Simulation summary

## MgHgSi2P4 (No. 82)
r2SCAN results
largest eigenvalue of κ_lat (r2SCAN, phonon BTE, T = 300 K): 7.29 W/m-K

## 9R-BaGeO3 (No. 166)
r2SCAN results
largest eigenvalue of κ_lat (r2SCAN, phonon BTE, T = 300 K): 5.20 W/m-K

## BaTe2 (No. 140)
r2SCAN results
largest eigenvalue of κ_lat (r2SCAN, phonon BTE, T = 300 K): 1.42 W/m-K

## Lu2Si2O7 (No. 12)
r2SCAN results
largest eigenvalue of κ_lat (r2SCAN, phonon BTE, T = 300 K): 11.28 W/m-K

## ferroelectric LiTaO3 (No. 161)
r2SCAN results
largest eigenvalue of κ_lat (r2SCAN, phonon BTE, T = 300 K): 8.29 W/m-K

## 1T-SnSe2 (P-3m1)
r2SCAN+rVV10 results
largest eigenvalue of κ_lat (r2SCAN, phonon BTE, T = 300 K): 9.68 W/m-K

## Ti2SnO6 (No. 162)
r2SCAN results
largest eigenvalue of κ_lat (r2SCAN, phonon BTE, T = 300 K): 8.29 W/m-K

## SrZnB2O5 (No. 5)
r2SCAN results
largest eigenvalue of κ_lat (r2SCAN, phonon BTE, T = 300 K): 4.17 W/m-K

## ZnBe2Se3 (No. 44), temperature: 300
r2SCAN results
largest eigenvalue of κ_lat (r2SCAN, phonon BTE, T = 300 K): 28.78 W/m-K
average lattice thermal conductivity κ_L at 300 K without isotope scattering (Boltzmann transport equation, r2SCAN): 26.36 W/m-K
proportion of heat-carrying phonon scattering due to four-phonon interactions in an r2SCAN BTE calculation at 300 K: 6.4 %
κ-weighted median phonon MFP (r2SCAN, BTE, 300 K): 172.7 nm
lattice contribution to the thermal conductivity along a at 300 K (Boltzmann transport, r2SCAN functional): 28.78 W/m-K
b-axis κ_l at T = 300 K obtained by solving the BTE with the r²SCAN functional: 19.98 W/m-K

## Ca3(BO3)P (P63/mmc)
r2SCAN+rVV10 results
largest eigenvalue of κ_lat (r2SCAN, phonon BTE, T = 300 K): 4.10 W/m-K

## BaY2Te4 (No. 62)
r2SCAN+rVV10 results
largest eigenvalue of κ_lat (r2SCAN, phonon BTE, T = 300 K): 2.80 W/m-K

## Ca3SbBO3 (No. 194)
r2SCAN+rVV10 results
largest eigenvalue of κ_lat (r2SCAN, phonon BTE, T = 300 K): 3.49 W/m-K

## ordered Sr0.8Ca0.2O (No. 166), temperature: 300
r2SCAN results
largest eigenvalue of κ_lat (r2SCAN, phonon BTE, T = 300 K): 7.55 W/m-K
average lattice thermal conductivity κ_L at 300 K without isotope scattering (Boltzmann transport equation, r2SCAN): 7.32 W/m-K
proportion of heat-carrying phonon scattering due to four-phonon interactions in an r2SCAN BTE calculation at 300 K: 8.1 %
κ-weighted median phonon MFP (r2SCAN, BTE, 300 K): 45.0 nm
lattice contribution to the thermal conductivity along a at 300 K (Boltzmann transport, r2SCAN functional): 7.55 W/m-K
b-axis κ_l at T = 300 K obtained by solving the BTE with the r²SCAN functional: 7.55 W/m-K

## YF3 (No. 165)
r2SCAN results
largest eigenvalue of κ_lat (r2SCAN, phonon BTE, T = 300 K): 2.03 W/m-K

## ordered Mg0.2Zn0.8O (No. 156)
r2SCAN results
largest eigenvalue of κ_lat (r2SCAN, phonon BTE, T = 300 K): 35.78 W/m-K

## CaB2C2 (No. 140)
r2SCAN results
largest eigenvalue of κ_lat (r2SCAN, phonon BTE, T = 300 K): 45.40 W/m-K

## Sc2In4O9 (No. 165), temperature: 300
r2SCAN results
largest eigenvalue of κ_lat (r2SCAN, phonon BTE, T = 300 K): 10.20 W/m-K
average lattice thermal conductivity κ_L at 300 K without isotope scattering (Boltzmann transport equation, r2SCAN): 10.12 W/m-K
proportion of heat-carrying phonon scattering due to four-phonon interactions in an r2SCAN BTE calculation at 300 K: 4.7 %
κ-weighted median phonon MFP (r2SCAN, BTE, 300 K): 124.7 nm
lattice contribution to the thermal conductivity along a at 300 K (Boltzmann transport, r2SCAN functional): 9.97 W/m-K
b-axis κ_l at T = 300 K obtained by solving the BTE with the r²SCAN functional: 9.97 W/m-K

## CaCoIO6 (No. 149)
r2SCAN results
largest eigenvalue of κ_lat (r2SCAN, phonon BTE, T = 300 K): 18.34 W/m-K

## Mg3Te2Se (No. 9)
r2SCAN+rVV10 results
largest eigenvalue of κ_lat (r2SCAN, phonon BTE, T = 300 K): 9.05 W/m-K

## MgCd2ZnO4 (No. 74)
r2SCAN results
largest eigenvalue of κ_lat (r2SCAN, phonon BTE, T = 300 K): 5.26 W/m-K

## ordered Mg0.5Hg0.5Te (No. 122), temperature: 300
r2SCAN+rVV10 results
largest eigenvalue of κ_lat (r2SCAN, phonon BTE, T = 300 K): 0.73 W/m-K
average lattice thermal conductivity κ_L at 300 K without isotope scattering (Boltzmann transport equation, r2SCAN): 0.72 W/m-K
proportion of heat-carrying phonon scattering due to four-phonon interactions in an r2SCAN BTE calculation at 300 K: 33.3 %
κ-weighted median phonon MFP (r2SCAN, BTE, 300 K): 26.4 nm
lattice contribution to the thermal conductivity along a at 300 K (Boltzmann transport, r2SCAN functional): 0.70 W/m-K
b-axis κ_l at T = 300 K obtained by solving the BTE with the r²SCAN functional: 0.70 W/m-K

## Zn2TaN3 (No. 36)
r2SCAN results
largest eigenvalue of κ_lat (r2SCAN, phonon BTE, T = 300 K): 25.10 W/m-K

## BiGa2Se4 (No. 126)
r2SCAN+rVV10 results
largest eigenvalue of κ_lat (r2SCAN, phonon BTE, T = 300 K): 4.73 W/m-K

## BaCaMgP2 (No. 36)
r2SCAN results
largest eigenvalue of κ_lat (r2SCAN, phonon BTE, T = 300 K): 3.64 W/m-K